Calculated properties

R3m Sb2TeSe2(0001) on C2/m As2Te3(001) was studied in r2SCAN+rVV10, where its work of separation equals 0.30 J/m2 and its shortest distance across the interface equals 3.40 Å.
Within r2SCAN+rVV10 with HSE06 band edges, P-3m1 NiTe2(0001) deposited on P-6m2 InSe(0001) (remark: this method failed a lab check: a barrier's change between two metals on one substrate) is found to have an n-type Schottky barrier height of 0.08 eV and a p-type Schottky barrier height of 1.02 eV.